Calculated properties

formula, symmetry, functional, remark, result
Ba3SnTi2O9, No. 35, DFT (PBE), doubtful, hole effective mass (harmonic mean over directions) 1.104 mₑ
TiSi4C5, No. 160, DFT (PBE), -, hole effective mass (harmonic mean over directions) 0.791 mₑ
CdZn3O4, No. 8, DFT (PBE), -, hole effective mass (harmonic mean over directions) 0.233 mₑ
Y2ScInN4, No. 47, DFT (PBE), -, hole effective mass (harmonic mean over directions) 0.337 mₑ; polycrystalline shear modulus in the Voigt-Reuss-Hill approximation 110.8 GPa; Young's modulus (Voigt–Reuss–Hill average) 270.8 GPa; ν_VRH 0.222; longitudinal wave velocity of the polycrystalline aggregate 7.189 km/s